{"compound": "LiCu3", "space_group": "Pmm2", "method": "AM05", "electronic density of states near the Fermi level (within about 0.2 eV) [states/eV per atom]": 0.329}
{"compound": "Au3Cu", "space_group": "Pm-3m", "system": "+2.4% shear strain between [110] and [001]", "method": "HSE", "remark": "doubtful: the k-mesh, or the interpolation on it, may be too coarse", "electronic density of states near the Fermi level (within about 0.2 eV) [states/eV per atom]": 0.270, "Fermi-surface average of v_F [10⁵ m/s]": 10.01}
{"compound": "AlPd7", "space_group": "Fm-3m", "method": "AM05", "electronic density of states near the Fermi level (within about 0.2 eV) [states/eV per atom]": 1.322}
{"compound": "Ti2InC", "space_group": "R3m", "method": "HSE12", "electronic density of states near the Fermi level (within about 0.2 eV) [states/eV per atom]": 0.195, "Fermi-surface average of v_F [10⁵ m/s]": 6.623}